Computed values

(11$\bar{2}$0) Sc$_3$AlN$_4$ surface (space group R$\bar{3}$m), d$_{slab}$ = 7.8 Å by rev-vdW-DF2 => electron affinity 3.35 eV